We ran r2SCAN+rVV10 on a free-standing HfO2 slab (parent phase: polar orthorhombic Pca21, orientation: (111), cation layers: 3) (polar axis c, with 4 H2O taken up on each face per 45 Å² cell) (remark: not checked against measurements) and found that its average cation–OH bond length for 2-fold coordinated OH on the negative polar surface is 2.13 Å, its avg. Bader partial charge of OH (bound to 2 cations, negative polar surface) is -0.68 e, its mean Bader charge of H2O bound to no cations (at the polarization's negative face) is 0.01 e, its mean bond length ⟨d⟩ between H2O and its 1 cation neighbour on the face with negative bound charge is 2.26 Å and its average net Bader charge of 1-fold cation-coordinated H2O at the negative polar surface is 0.01 e.
We ran LAK on r2SCAN geometries on an H atom (neighbours In at 1.78 Å (which has 4 O), In at 2.10 Å (5 O); nearest O at 2.51 and 2.77 Å) at an O vacancy holding two H (charge 0; as two H on metals; the missing O was bonded to 3 In and 1 Zn; nearest metals In at 2.1 Å, In at 2.2 Å, Zn at 2.3 Å, In at 3.1 Å and In at 3.2 Å) in amorphous mixed oxide of indium, gallium and zinc in the atomic proportions 10:1:1 (remark: such values missed their lab check, which had only other elements; a learned potential made the glass) and found that its ²H C_Q is 0.064 MHz and its quadrupolar asymmetry is 0.07.